Compound & Space group & System & Functional & Remark & Initial-state In 3d binding-energy shift from the perfect crystal (one atom 1.6 Å from the defect's centre) [eV] & Initial-state In 3d binding-energy shift from the perfect crystal (one atom 3.0 Å from the defect's centre) [eV] & Initial-state In 3d binding-energy shift from the perfect crystal (one atom 3.1 Å from the defect's centre, the lower in value of 2 sorts there) [eV] & Initial-state In 3d binding-energy shift from the perfect crystal (one atom 3.1 Å from the defect's centre, the higher in value of 2 sorts there) [eV] & Initial-state P 2p binding-energy shift from the perfect crystal (one atom 3.3 Å from the defect's centre) [eV] & Initial-state In 3d binding-energy shift from the perfect crystal (one atom 3.5 Å from the defect's centre) [eV] \\
\hline
zinc-blende InP & F-43m & N on P's site next to a vacancy of P, charge +1 & r2SCAN & such values missed their lab check, which had only other elements; one k-point can split like atoms by about 0.3 eV & 1.09 & 0.47 & 0.55 & 0.63 & 0.34 & 0.85 \\